Calculated properties

Formula	System	Method	Remark	Result
shorted MFM capacitor with a Pca21 ZrO₂(001) ferroelectric layer and LaNiO₃(001) electrodes (LaO termination)	thickness 8 cation planes, electrode cubic perovskite LaNiO₃ matched to the film lattice, ideal abrupt monodomain model, polarization measured from the cubic fluorite reference	self-consistent HSE06 on r2SCAN+rVV10 geometries	not checked against measurements; the electrode is strained by up to 5.7%; an electrode reconstructed; a hybrid is unreliable in the metal	out-of-plane electric field in the film (negative if it opposes the polarization) -5.0 MV/cm
O₂ interstitial in amorphous In-Ga oxide with a cation ratio of In:Ga = 1:5	next to a void, where at charge 0 it settles as triplet-state O₂, both O atoms lacking metal bonds, Fermi level at the bottom of the conduction band, O₂ gas as the reference state	HSE06	a learned potential made the glass; not checked against measurements, and a related check on crystals missed; without dispersion; one site in one model	formation energy (charge 0) 0.63 eV; formation energy (charge -1) -0.56 eV; formation energy (charge -2) -1.22 eV
cleavage of the Al(C₂H₅)₂–acac bond of adsorbed Al(C₂H₅)₂(acac) on the Al-terminated (100) surface of NiAl	acac: acetylacetonate	optB88-vdW//rev-vdW-DF2	the same calculation in rev-vdW-DF2 missed its lab check; only an estimate, as no saddle converged	activation barrier from the adsorbed reactant 1.08 eV; energy of the transition state relative to the gas-phase reactant -2.29 eV
amorphous In-Ga oxide (In:Ga = 2:1)	O atom (of a hydroxyl; neighbours In at 2.22 Å (which has 6 O), In at 2.24 Å (5 O), In at 2.41 Å (4 O); H at 0.989 Å; 0.99 Å from the defect) at interstitial H (charge -1; as a hydroxyl; nearest metals Ga at 2.4 Å, In at 2.5 Å, In at 2.6 Å, In at 2.6 Å and In at 2.9 Å)	LAK on r2SCAN geometries	such values missed their lab check; a learned potential made the glass; it may ionize in a larger cell; metals trap two of the electrons, and in HSE06 such forms are almost never as stable as charge +1	quadrupole coupling C_Q of ¹⁷O -4.79 MHz; field-gradient asymmetry η 0.09